## bixbyite-structure In₂O₃(111) fluorinated to 3.4 F per nm², top In atom (originally bonded to 3 O and 3 F) carrying 2 NH3, surface unit cell of 1.78 nm²
r²SCAN+rVV10 results
remark: a state may be metastable
Bader net atomic charge (NAC) of In: 2.03 e
total net charge on the ligands (Bader): 0.25 e
outward atomic displacement of In: 2.80 Å
shortest surface bond of the In atom: 2.15 Å
remaining back-bond count of the In atom to the surface: 3

## InF₃ (011̄2), top In atom (originally bonded to 6 F) carrying 2 acac (the surface has 2 F fewer), surface unit cell of 1.17 nm²
r²SCAN+rVV10 results
remark: a state may be metastable; crowded by its periodic images
Bader net atomic charge (NAC) of In: 2.19 e
total net charge on the ligands (Bader): -1.22 e
outward atomic displacement of In: 0.11 Å
shortest surface bond of the In atom: 2.06 Å
remaining back-bond count of the In atom to the surface: 4